Relaxed structures from a DFT study of GaMe3 adsorbed on graphite(0001)

They can include metastable forms and reference structures, such as a clean host or a free molecule. Learned potentials proposed many of the starting structures, and made any amorphous part.

A slab (C153GaH9), relaxed in r2SCAN+rVV10 with the first 100 atoms held:
163
Lattice="12.2736 0 0 -6.1368 10.6293 0 0 0 28" pbc="T T F"
C 0 0 5
C 2.455 0 5
C 4.909 0 5
C 7.364 0 5
C 9.819 0 5
C 0 1.417 5
C 2.455 1.417 5
C 4.909 1.417 5
C 7.364 1.417 5
C 9.819 1.417 5
C -1.227 2.126 5
C 1.227 2.126 5
C 3.682 2.126 5
C 6.137 2.126 5
C 8.591 2.126 5
C -1.227 3.543 5
C 1.227 3.543 5
C 3.682 3.543 5
C 6.137 3.543 5
C 8.591 3.543 5
C -2.455 4.252 5
C 0 4.252 5
C 2.455 4.252 5
C 4.909 4.252 5
C 7.364 4.252 5
C -2.455 5.669 5
C 0 5.669 5
C 2.455 5.669 5
C 4.909 5.669 5
C 7.364 5.669 5
C -3.682 6.378 5
C -1.227 6.378 5
C 1.227 6.378 5
C 3.682 6.378 5
C 6.137 6.378 5
C -3.682 7.795 5
C -1.227 7.795 5
C 1.227 7.795 5
C 3.682 7.795 5
C 6.137 7.795 5
C -4.909 8.503 5
C -2.455 8.503 5
C 0 8.503 5
C 2.455 8.503 5
C 4.909 8.503 5
C -4.909 9.921 5
C -2.455 9.921 5
C 0 9.921 5
C 2.455 9.921 5
C 4.909 9.921 5
C 0 0 8.342
C 2.455 0 8.342
C 4.909 0 8.342
C 7.364 0 8.342
C 9.819 0 8.342
C 1.227 0.709 8.342
C 3.682 0.709 8.342
C 6.137 0.709 8.342
C 8.591 0.709 8.342
C 11.046 0.709 8.342
C -1.227 2.126 8.342
C 1.227 2.126 8.342
C 3.682 2.126 8.342
C 6.137 2.126 8.342
C 8.591 2.126 8.342
C 0 2.834 8.342
C 2.455 2.834 8.342
C 4.909 2.834 8.342
C 7.364 2.834 8.342
C 9.819 2.834 8.342
C -2.455 4.252 8.342
C 0 4.252 8.342
C 2.455 4.252 8.342
C 4.909 4.252 8.342
C 7.364 4.252 8.342
C -1.227 4.96 8.342
C 1.227 4.96 8.342
C 3.682 4.96 8.342
C 6.137 4.96 8.342
C 8.591 4.96 8.342
C -3.682 6.378 8.342
C -1.227 6.378 8.342
C 1.227 6.378 8.342
C 3.682 6.378 8.342
C 6.137 6.378 8.342
C -2.455 7.086 8.342
C 0 7.086 8.342
C 2.455 7.086 8.342
C 4.909 7.086 8.342
C 7.364 7.086 8.342
C -4.909 8.503 8.342
C -2.455 8.503 8.342
C 0 8.503 8.342
C 2.455 8.503 8.342
C 4.909 8.503 8.342
C -3.682 9.212 8.342
C -1.227 9.212 8.342
C 1.227 9.212 8.342
C 3.682 9.212 8.342
C 6.137 9.212 8.342
C 0.092 1.37 11.698
C 2.547 1.37 11.697
C 5.002 1.371 11.702
C 7.457 1.37 11.704
C 9.911 1.371 11.704
C -1.135 2.079 11.703
C 1.32 2.079 11.7
C 3.774 2.079 11.702
C 6.229 2.079 11.703
C 8.684 2.079 11.704
C -1.135 3.496 11.702
C 1.32 3.496 11.704
C 3.775 3.496 11.704
C 6.229 3.496 11.699
C 8.684 3.496 11.699
C -2.362 4.205 11.698
C 0.092 4.205 11.702
C 2.547 4.205 11.704
C 5.002 4.205 11.7
C 7.456 4.205 11.691
C -2.362 5.622 11.69
C 0.092 5.622 11.698
C 2.547 5.622 11.704
C 5.002 5.622 11.697
C 7.456 5.622 11.681
C -3.59 6.329 11.684
C -1.135 6.331 11.688
C 1.32 6.331 11.701
C 3.775 6.331 11.701
C 6.23 6.33 11.686
C -3.59 7.748 11.689
C -1.134 7.748 11.682
C 1.32 7.748 11.699
C 3.774 7.748 11.702
C 6.229 7.748 11.689
C -4.818 8.458 11.684
C -2.361 8.457 11.684
C 0.092 8.457 11.692
C 2.547 8.457 11.703
C 5.002 8.457 11.697
C -4.818 9.874 11.68
C -2.362 9.874 11.689
C 0.092 9.874 11.698
C 2.547 9.874 11.704
C 5.002 9.874 11.698
C -6.044 10.582 11.69
C -3.59 10.582 11.687
C -1.135 10.582 11.697
C 1.32 10.582 11.704
C 3.775 10.582 11.704
H 8.481 5.245 14.54
H -1.331 8.933 14.531
H 6.518 9.223 14.523
H 6.856 5.964 14.553
H -1.14 7.167 14.565
H -4.324 10.275 14.565
Ga -3.627 7.802 14.889
C 7.851 6.009 14.999
C -1.677 8.01 15.001
C -4.786 9.386 14.997
H 7.744 5.751 16.058
H -1.401 8.06 16.059
H -4.972 9.597 16.055

A slab (C153GaH9), relaxed in r2SCAN+rVV10 with the first 100 atoms held:
163
Lattice="12.2736 0 0 -6.1368 10.6293 0 0 0 28" pbc="T T F"
C 0 0 5
C 2.455 0 5
C 4.909 0 5
C 7.364 0 5
C 9.819 0 5
C 0 1.417 5
C 2.455 1.417 5
C 4.909 1.417 5
C 7.364 1.417 5
C 9.819 1.417 5
C -1.227 2.126 5
C 1.227 2.126 5
C 3.682 2.126 5
C 6.137 2.126 5
C 8.591 2.126 5
C -1.227 3.543 5
C 1.227 3.543 5
C 3.682 3.543 5
C 6.137 3.543 5
C 8.591 3.543 5
C -2.455 4.252 5
C 0 4.252 5
C 2.455 4.252 5
C 4.909 4.252 5
C 7.364 4.252 5
C -2.455 5.669 5
C 0 5.669 5
C 2.455 5.669 5
C 4.909 5.669 5
C 7.364 5.669 5
C -3.682 6.378 5
C -1.227 6.378 5
C 1.227 6.378 5
C 3.682 6.378 5
C 6.137 6.378 5
C -3.682 7.795 5
C -1.227 7.795 5
C 1.227 7.795 5
C 3.682 7.795 5
C 6.137 7.795 5
C -4.909 8.503 5
C -2.455 8.503 5
C 0 8.503 5
C 2.455 8.503 5
C 4.909 8.503 5
C -4.909 9.921 5
C -2.455 9.921 5
C 0 9.921 5
C 2.455 9.921 5
C 4.909 9.921 5
C 0 0 8.342
C 2.455 0 8.342
C 4.909 0 8.342
C 7.364 0 8.342
C 9.819 0 8.342
C 1.227 0.709 8.342
C 3.682 0.709 8.342
C 6.137 0.709 8.342
C 8.591 0.709 8.342
C 11.046 0.709 8.342
C -1.227 2.126 8.342
C 1.227 2.126 8.342
C 3.682 2.126 8.342
C 6.137 2.126 8.342
C 8.591 2.126 8.342
C 0 2.834 8.342
C 2.455 2.834 8.342
C 4.909 2.834 8.342
C 7.364 2.834 8.342
C 9.819 2.834 8.342
C -2.455 4.252 8.342
C 0 4.252 8.342
C 2.455 4.252 8.342
C 4.909 4.252 8.342
C 7.364 4.252 8.342
C -1.227 4.96 8.342
C 1.227 4.96 8.342
C 3.682 4.96 8.342
C 6.137 4.96 8.342
C 8.591 4.96 8.342
C -3.682 6.378 8.342
C -1.227 6.378 8.342
C 1.227 6.378 8.342
C 3.682 6.378 8.342
C 6.137 6.378 8.342
C -2.455 7.086 8.342
C 0 7.086 8.342
C 2.455 7.086 8.342
C 4.909 7.086 8.342
C 7.364 7.086 8.342
C -4.909 8.503 8.342
C -2.455 8.503 8.342
C 0 8.503 8.342
C 2.455 8.503 8.342
C 4.909 8.503 8.342
C -3.682 9.212 8.342
C -1.227 9.212 8.342
C 1.227 9.212 8.342
C 3.682 9.212 8.342
C 6.137 9.212 8.342
C 0.075 1.368 11.701
C 2.529 1.368 11.702
C 4.984 1.367 11.714
C 7.439 1.368 11.718
C 9.893 1.367 11.713
C -1.153 2.076 11.706
C 1.302 2.076 11.693
C 3.757 2.076 11.707
C 6.211 2.076 11.717
C 8.666 2.076 11.716
C -1.153 3.493 11.703
C 1.303 3.493 11.687
C 3.757 3.494 11.701
C 6.211 3.494 11.714
C 8.666 3.494 11.713
C -2.38 4.202 11.706
C 0.074 4.202 11.691
C 2.53 4.202 11.686
C 4.984 4.202 11.706
C 7.439 4.202 11.714
C -2.38 5.62 11.7
C 0.074 5.62 11.687
C 2.53 5.62 11.681
C 4.984 5.62 11.702
C 7.439 5.62 11.712
C -3.607 6.328 11.708
C -1.153 6.328 11.692
C 1.303 6.328 11.686
C 3.757 6.328 11.691
C 6.211 6.328 11.709
C -3.608 7.745 11.71
C -1.153 7.745 11.702
C 1.302 7.746 11.701
C 3.757 7.745 11.702
C 6.211 7.745 11.71
C -4.835 8.454 11.711
C -2.38 8.454 11.709
C 0.074 8.453 11.707
C 2.53 8.454 11.707
C 4.984 8.454 11.709
C -4.835 9.871 11.71
C -2.38 9.871 11.712
C 0.074 9.871 11.715
C 2.529 9.871 11.714
C 4.984 9.871 11.712
C -6.062 10.58 11.708
C -3.608 10.58 11.709
C -1.153 10.579 11.714
C 1.302 10.579 11.717
C 3.757 10.58 11.714
H 0.162 2.358 14.549
H 3.571 5.153 14.535
H 2.694 6.699 14.544
H 1.937 2.337 14.629
H -1.452 5.208 14.554
H -0.552 6.738 14.613
Ga 1.054 4.744 14.956
C -0.636 5.74 15.046
C 2.762 5.713 15.008
C 1.034 2.783 15.051
H 0.98 2.48 16.102
H -0.917 5.863 16.097
H 3.042 5.866 16.056

A slab (C153GaH9), relaxed in r2SCAN+rVV10 with the first 100 atoms held:
163
Lattice="12.2736 0 0 -6.1368 10.6293 0 0 0 28" pbc="T T F"
C 0 0 5
C 2.455 0 5
C 4.909 0 5
C 7.364 0 5
C 9.819 0 5
C 0 1.417 5
C 2.455 1.417 5
C 4.909 1.417 5
C 7.364 1.417 5
C 9.819 1.417 5
C -1.227 2.126 5
C 1.227 2.126 5
C 3.682 2.126 5
C 6.137 2.126 5
C 8.591 2.126 5
C -1.227 3.543 5
C 1.227 3.543 5
C 3.682 3.543 5
C 6.137 3.543 5
C 8.591 3.543 5
C -2.455 4.252 5
C 0 4.252 5
C 2.455 4.252 5
C 4.909 4.252 5
C 7.364 4.252 5
C -2.455 5.669 5
C 0 5.669 5
C 2.455 5.669 5
C 4.909 5.669 5
C 7.364 5.669 5
C -3.682 6.378 5
C -1.227 6.378 5
C 1.227 6.378 5
C 3.682 6.378 5
C 6.137 6.378 5
C -3.682 7.795 5
C -1.227 7.795 5
C 1.227 7.795 5
C 3.682 7.795 5
C 6.137 7.795 5
C -4.909 8.503 5
C -2.455 8.503 5
C 0 8.503 5
C 2.455 8.503 5
C 4.909 8.503 5
C -4.909 9.921 5
C -2.455 9.921 5
C 0 9.921 5
C 2.455 9.921 5
C 4.909 9.921 5
C 0 0 8.342
C 2.455 0 8.342
C 4.909 0 8.342
C 7.364 0 8.342
C 9.819 0 8.342
C 1.227 0.709 8.342
C 3.682 0.709 8.342
C 6.137 0.709 8.342
C 8.591 0.709 8.342
C 11.046 0.709 8.342
C -1.227 2.126 8.342
C 1.227 2.126 8.342
C 3.682 2.126 8.342
C 6.137 2.126 8.342
C 8.591 2.126 8.342
C 0 2.834 8.342
C 2.455 2.834 8.342
C 4.909 2.834 8.342
C 7.364 2.834 8.342
C 9.819 2.834 8.342
C -2.455 4.252 8.342
C 0 4.252 8.342
C 2.455 4.252 8.342
C 4.909 4.252 8.342
C 7.364 4.252 8.342
C -1.227 4.96 8.342
C 1.227 4.96 8.342
C 3.682 4.96 8.342
C 6.137 4.96 8.342
C 8.591 4.96 8.342
C -3.682 6.378 8.342
C -1.227 6.378 8.342
C 1.227 6.378 8.342
C 3.682 6.378 8.342
C 6.137 6.378 8.342
C -2.455 7.086 8.342
C 0 7.086 8.342
C 2.455 7.086 8.342
C 4.909 7.086 8.342
C 7.364 7.086 8.342
C -4.909 8.503 8.342
C -2.455 8.503 8.342
C 0 8.503 8.342
C 2.455 8.503 8.342
C 4.909 8.503 8.342
C -3.682 9.212 8.342
C -1.227 9.212 8.342
C 1.227 9.212 8.342
C 3.682 9.212 8.342
C 6.137 9.212 8.342
C 2.439 0.008 11.698
C 4.894 0.008 11.705
C 7.349 0.008 11.709
C 9.804 0.008 11.713
C 12.259 0.008 11.71
C -0.015 1.425 11.708
C 2.439 1.424 11.691
C 4.895 1.425 11.697
C 7.349 1.425 11.702
C 9.804 1.425 11.712
C 1.213 2.133 11.698
C 3.667 2.132 11.696
C 6.122 2.134 11.691
C 8.576 2.134 11.707
C 11.031 2.134 11.712
C -1.242 3.551 11.713
C 1.212 3.551 11.702
C 3.667 3.551 11.701
C 6.122 3.551 11.689
C 8.576 3.551 11.707
C -0.015 4.26 11.71
C 2.439 4.261 11.697
C 4.896 4.26 11.697
C 7.349 4.259 11.7
C 9.804 4.26 11.713
C -2.47 5.677 11.715
C -0.015 5.677 11.712
C 2.439 5.677 11.697
C 4.895 5.677 11.704
C 7.349 5.677 11.709
C -1.242 6.386 11.715
C 1.212 6.385 11.707
C 3.667 6.385 11.702
C 6.122 6.386 11.709
C 8.576 6.386 11.714
C -3.697 7.803 11.714
C -1.242 7.803 11.715
C 1.212 7.803 11.711
C 3.667 7.802 11.71
C 6.122 7.803 11.713
C -2.47 8.511 11.713
C -0.015 8.511 11.713
C 2.44 8.511 11.712
C 4.894 8.511 11.713
C 7.349 8.511 11.712
C -4.924 9.929 11.707
C -2.47 9.929 11.706
C -0.015 9.928 11.71
C 2.44 9.928 11.713
C 4.894 9.928 11.714
H 3.332 0.604 14.515
H 3.407 5.634 14.524
H 1.8 1.501 14.599
H 6.192 2.167 14.562
H 6.242 3.943 14.578
H 1.851 4.782 14.626
Ga 3.807 3.111 14.904
C 2.808 1.423 15.011
C 5.768 3.064 15.017
C 2.866 4.83 15.026
H 2.709 1.152 16.067
H 6.037 3.045 16.079
H 2.79 5.104 16.084
